First-principles data

BiVS4 (P-6m2), spins alternating (10-10) planes; DFT-PBE; average DOS within approximately ±0.4 eV of the Fermi level: 0.720 states/eV per atom; largest on-site spin moment: 0.330 μB
Al3As2Sb (I-4m2); MACE-MPA-0 (machine-learned potential); formation energy per atom: -0.35 eV/atom
MgLiSn (F-43m), [111] axis strained uniaxially by +3%; SCAN; average DOS within approximately ±0.2 eV of the Fermi level: 0.415 states/eV per atom; ⟨v_F⟩: 8.647 10⁵ m/s; strain-induced change in total energy: 2.601 meV atom⁻¹; σ (uniaxial, tension positive): 1.214 GPa
HfSi3C4 (P3m1), at 1.5 GPa; DFT-PBE; relative change in volume ΔV/V_0: -0.807 %